Simulation summary

r2SCAN run on tantalum diboride (TaB2) (P6/mmm, hexagonal), Pd_i migration finished: local magnetic moment on Pd in the most stable configuration = 0 μB, ΔV_rel (ground state) = 24.8 Å³, nearest palladium-boron separation in the lowest-energy state = 2.00 Å
DD-PBE0 on HSE06 geometries run on wurtzite AlN (P63mc), C on N's site next to Mg on Al's site, charge 0, spin 1, about Cs symmetry, nucleus: N with 4 Al at 1.88 to 1.90 Å, 2.97 Å from the atom with the most spin, mean of 2 alike (remark: the ground state is unsure) finished: ¹⁴N Fermi contact hyperfine constant = 3.33 MHz, dipolar hyperfine coupling T of ¹⁴N (A∥ = A_iso + 2T) = 1.84 MHz, spin density integrated over the atom's Voronoi cell = 0.063 electrons
r2SCAN run on amorphous InGaZnO_x (In/Ga/Zn molar ratio 2/1/1), In atom (neighbours O at 2.09, 2.12, 2.17 and 2.25 Å; H at 1.79 Å; nearest metal Ga at 2.90 Å; 1.79 Å from the defect) at an O vacancy holding one H (charge -1; as H on metal; the missing O was bonded to 1 In, 2 Ga and 1 Zn; nearest metals Ga at 1.6 Å, Ga at 1.6 Å, Zn at 2.1 Å, In at 2.1 Å and In at 3.7 Å) (remark: not checked against measurements; a learned potential made the glass; it may ionize in a larger cell; metals trap two of the electrons, and in HSE06 such forms are almost never as stable as charge +1; without the cell's charged background, about 0.2 eV higher per unit of positive charge; with the core hole its sign may differ) finished: initial-state In 1s core-level binding energy shift relative to the In average in the defect-free film = 0.21 eV, In 1s binding energy shift in the initial-state approximation, relative to the same atom without the defect = -0.04 eV
HSE06 ΔSCF on r2SCAN+rVV10 geometries run on hydroxylated (0001) slab of wurtzite ZnO (bridging OH: 5.6 nm⁻²), C atom (in C9H21O3Ti; bonded to H, O and 2 C; C-O 1.43 Å, C-C 1.52 Å) of the adsorbed product of the step O-H* + Ti(OiPr)4 → O-Ti(OiPr)3* + iPrOH, coverage 0.92 per nm² (remark: not checked against measurements; the slab has an unscreened polarization field; the product may have lower forms) finished: core-level C 1s binding-energy shift (relative to C bonded to H, O and 2 C in gaseous Ti(OiPr)4) = -2.32 eV
HSE06 run on ordered Hf0.5Zr0.5O2 (Pc, monoclinic), La_Zr-Y_Hf complex, polar orthorhombic phase, Hf and Zr in alternate (001) planes, charge -1, spin 1/2, about C1 symmetry, nucleus: O with 1 Zr at 2.10 Å, 2 Hf at 2.12 to 2.28 Å and 1 La at 2.45 Å, 4.7 Å from the atom with the most spin (remark: this charge is never the stable one) finished: Fermi contact hyperfine coupling a_iso of ¹⁷O = -3.09 MHz, ¹⁷O dipolar hyperfine coupling T (A∥ = a_iso + 2T) = -2.54 MHz, electric quadrupole interaction constant eQV_zz/h of O-17 = -1.54 MHz, asymmetry of the EFG tensor = 0.79, spin density integrated over the atom's Voronoi cell = 0.014 electrons, spin-up minus spin-down p occupation in the atom's PAW sphere = 0.013 electrons
r2SCAN+rVV10 on rev-vdW-DF2 geometries run on unmodified TiN (100) surface, ordered monolayer of the thiol C7H8S (R-SH → RS* + ½ H2, R = benzyl), 4.48 molecules per nm², 2 per cell (remark: this kind of calculation missed its lab check; such changes were mostly too negative) finished: work-function modification Δϕ due to the coating = 1.40 eV
transition-state theory on r2SCAN+rVV10 with PBEsol's prefactor run on isolated Co adatom at the B-type step (triangular microfacet) on Ru(0001) (remark: this method missed its lab check on barriers; the program warned about an electronic state; the slab's magnetism may be an artefact; the prefactor is assumed, and may be tenfold off) finished: exchange-mediated step-descent rate per path, 25 °C = 0.14 s⁻¹, exchange-mediated step-descent rate per path, 100 °C = 68 s⁻¹, exchange-mediated step-descent rate per path, 250 °C = 80000 s⁻¹, exchange-mediated step-descent rate per path, 400 °C = 4e+06 s⁻¹
PBEsol on r2SCAN geometries run on ditungsten carbide (W2C) (P-31m, trigonal), vacancy-assisted Na migration, on W's site, paired with a vacancy of W (remark: the same calculation in r2SCAN missed its lab check) finished: activation energy of diffusion at a fixed vacancy concentration = 3.27 eV
ωB97M-V//ωB97X-D3(BJ) run on gaseous NbF5(OMe2), name: (dimethyl ether)pentafluoroniobium finished: O 2p character of the orbital vacated on vertical ionization = 63 %, H 1s character of the orbital vacated on vertical ionization = 21 %, C 2p character of the orbital vacated on vertical ionization = 10 %, RMS radius of the orbital vacated by vertical ionization = 1.5 Å
binary-encounter-Bethe (BEB) theory on G0W0 levels//ωB97X-D3(BJ) run on gaseous NbF4, name: niobium tetrafluoride (remark: not checked against measurements) finished: k_iz (Maxwellian, T_e = 2 eV) = 9.2e-17 m³/s, k_iz (Maxwellian, T_e = 3 eV) = 7.8e-16 m³/s, k_iz (Maxwellian, T_e = 5 eV) = 6.2e-15 m³/s, k_iz (Maxwellian, T_e = 10 eV) = 4.1e-14 m³/s
LC-ωPBE-D3(BJ)/SMD//B3LYP-D4 run on the aqueous cleavage of the Si-O bond of Si(C6H5)(OH)2-OSiH3 (a cluster model of a low-k film or a silane's monolayer) by F⁻, 3 further explicit waters, etchant at 1 mol/L, associative path (remark: this method missed its lab check; the change with temperature is unreliable) finished: log₁₀(k_TST/s⁻¹) per bond (80 °C, [etchant] = 1 M) = 1.1
r2SCAN run on Al1 Sc1 (Pm-3m, cubic), unsupported (110) film with a thickness of 1.19 nm, made, 5 atomic layers, 300 K, current along [1-10] (remark: not checked against measurements) finished: ballistic conductance per width G/W at -0.2 eV relative to the Fermi level = 4.42 G₀/nm, ballistic conductance per width G/W at -0.1 eV relative to the Fermi level = 4.94 G₀/nm, ballistic conductance per width G/W at +0.1 eV relative to the Fermi level = 6.28 G₀/nm, ballistic conductance per width G/W at +0.2 eV relative to the Fermi level = 6.91 G₀/nm
r2SCAN+rVV10 on rescaled rev-vdW-DF2 geometries run on S* on Al/Ru-terminated RuAl(110), 1.3 S atoms/nm², most stable site (remark: the same calculation in rev-vdW-DF2 missed its lab check on pure metals; the slab may have a lower magnetic state) finished: sulfur chemisorption energy (gas reference: H2S minus H2, exothermic negative) = -2.28 eV
r2SCAN ΔSCF on r2SCAN+rVV10 geometries run on amorphous Al2O3 with 7.2 OH per nm², C atom (in C12H31MoN4; bonded to 3 H and N; C-N 1.47 Å) of reacted Mo(NtBu)2(NMe2)2 (turned into C12H31MoN4 (with H from the slab, on O)), coverage 0.45 per nm² (remark: its lab check passed, but had no case like this; one small patch, and a learned potential made the glass; the surface is metastable, as it has a lower form; other products may be lower) finished: binding energy E_b of the carbon 1s level with respect to the vacuum level of the surface without adsorbates (calibrated to one measured line) = 291.55 eV
r2SCAN run on amorphous In-Zn oxide (In:Zn = 1:5), O atom (bonded to 4 Zn; 3.39 Å from the defect) at an O vacancy holding one H (charge +1; as H on metal; the missing O was bonded to 4 Zn; nearest metals Zn at 1.9 Å, Zn at 1.9 Å, Zn at 2.1 Å, Zn at 2.6 Å and Zn at 3.2 Å) (remark: such values missed their lab check; a learned potential made the glass) finished: ¹⁷O NMR quadrupolar coupling parameter C_Q = -2.34 MHz, asymmetry η_Q of the quadrupole coupling tensor = 0.79
HSE06 on r2SCAN geometries run on low-density amorphous InGaZnO4 (5.24 g/cm³), Zn atom (bonded to 3 O; to 4 O without the defect; 2.53 Å from the defect) at an O vacancy with one H 2.8 Å away (charge -1; as H on metal; the missing O was bonded to 2 Ga and 2 Zn; the metals nearest to the vacant site are Ga at 1.5 Å, Ga at 1.6 Å, Zn at 2.5 Å, Zn at 2.8 Å and Ga at 3.6 Å) (remark: such values missed their lab check; a learned potential made the glass; metals trap two of the electrons, and in HSE06 such forms are almost never as stable as charge +1) finished: ⁶⁷Zn quadrupolar coupling constant C_Q = 53.9 MHz
r2SCAN on r2SCAN+rVV10 geometries run on clean m-HfO2(001), surface Hf atom (bonded to 5 O, and to F of the adsorbate; 0.8 Å below the adsorbate-free surface's top heavy atom) beside reacted F2 (split into 2 × F (on Hf)), coverage 0.95 per nm² (remark: the surface is metastable, as it has a lower form; other products may be lower) finished: Hf Bader charge (ground state) = 2.64 e, final-state Bader charge of Hf, including the core-hole charge = 2.81 e
r2SCAN run on ruthenium monosilicide (RuSi) (Pm-3m, cubic), vacancy-assisted Ge migration, on Si's site, paired with a vacancy of Si (remark: this method missed its lab check) finished: activation energy of diffusion at a fixed vacancy concentration = 1.83 eV
RPBE on r2SCAN+rVV10 geometries run on shorted MFM stack of IrAl(110)/o-ZrO2(001) (Pca21)/IrAl(110), 8 cation planes thick, CsCl-type IrAl strained to fit the film, abrupt single-domain model, polarization counted from cubic fluorite (remark: the same calculation in r2SCAN+rVV10 missed its lab check; includes any change in the interface's bonding) finished: ferroelectric modulation of the electron barrier height (polarisation away from minus towards the electrode) = -0.39 eV
PBEsol ΔSCF on r2SCAN+rVV10 geometries run on clean m-ZrO2(-111), C atom (in C12H29N3Ta; bonded to 2 H, N and C; one of 4 alike) of reacted Ta(NtBu)(NEt2)3 (split into C12H29N3Ta (on O and Zr) and C4H10N (on Zr)), coverage 0.56 per nm² (remark: its lab check passed, but had no case like this; other products may be lower) finished: binding energy E_b of the carbon 1s level with respect to the vacuum level of the surface without adsorbates (calibrated to one measured line) = 291.15 eV
r2SCAN-D4//ωB97X-D3(BJ) run on gas-phase protolysis Ni(CH2CHCH2)Cp + (CH3)3CNH2 → Ni((CH3)3CNH)Cp + CH3CHCH2 (remark: the same calculation in ωB97M-V missed its lab check on activation energies; the saddle lies below the separated products) finished: ΔH‡ (298 K, singlet path, vs. separated reactants) = 60.1 kJ mol⁻¹
HSE06-D3(BJ)//r2SCAN+rVV10 with a CCSD(T) cluster correction run on H-passivated Ge(001)-(2×1), reaction SnCl2(g) + H* → SnHCl2* (insertion in a surface bond) at a surface Ge atom, 2.56 nm² cell (remark: not checked against measurements; a lower path may exist) finished: forward reaction barrier from the adsorbed state = 1.58 eV, ΔE_TS with reactants at infinite separation as reference = 0.78 eV, backward reaction barrier = 1.49 eV, E_a,overall (largest energy increase from any state to a later one) = 1.58 eV
PBEsol on HSE06 geometries run on 4H-silicon carbide (P6_3mc, hexagonal), Ge_Si-O_C complex, 4H polytype, charge +1, spin 1/2, on the hexagonal site of C and the quasi-cubic site of Si, about Cs symmetry finished: total carbon spin population = 0.26 electrons, total germanium spin population = 0.36 electrons, total oxygen spin population = 0.11 electrons, total silicon spin population = 0.27 electrons
r2SCAN with half a core hole run on gallium zinc oxide (amorphous, 1 Ga per 2 Zn), O atom (neighbours Ga at 1.84 Å (which has 4 O), Ga at 1.88 Å (4 O), Ga at 1.96 Å (5 O)), defect-free, quenched sample 5, 1 eV broadening, energy scale calibrated to ZnO's measured peak (remark: not checked against measurements; a learned potential made the glass) finished: O K-edge absorption cross section at the 1st of 3 peaks = 1.23 Mb, peak absorption cross section at the oxygen K edge (2nd peak out of 3) = 1.25 Mb, absolute height of the 3rd of 3 oxygen K-edge absorption peaks = 0.67 Mb